Simulation summary

monoclinic ZnBeCd$_2$S$_3$Se (Pm, #6) / hybrid DFT (HSE06) / calculated band gap 2.35 eV
orthorhombic AlGaAsSb (Pmc2$_1$, #26) / DD-r2SCANH / calculated band gap 0.92 eV